First-principles data

GaZnLi3 [P21/m] was studied in r2SCAN, where its width of the photon-energy range with hyperbolic dispersion equals 0.00 eV and its mean interband ε″ (800–2500 nm) equals 23.

Within r2SCAN, Al3Pd2La2 [C2/m] is found to have a width of the photon-energy range with hyperbolic dispersion of 0.00 eV and a mean interband ε″ (800–2500 nm) of 41.